Formula  Symmetry  Theory  Shear modulus (Hill average) [GPa]  Young's modulus (Hill average) [GPa]  Elastic constant C11 [GPa]  Elastic constant C12 [GPa]  Elastic constant C13 [GPa]  Elastic constant C33 [GPa]
rhombohedral Sc6GaN7  R-3m  PET-OMAD-S+D3(BJ) (machine-learned potential)  145.8  357.0  437.0  113.7  102.8  429.0